Simulation summary

| compound | space group | method | mass per unit volume [g cm⁻³] | decomposition energy (negative if stable) [meV/atom] | cohesive energy [eV/atom] |
|---|---|---|---|---|---|
| AgMn2FeSe4 | I-4 | r²SCAN | 5.02 | 6 | 3.64 |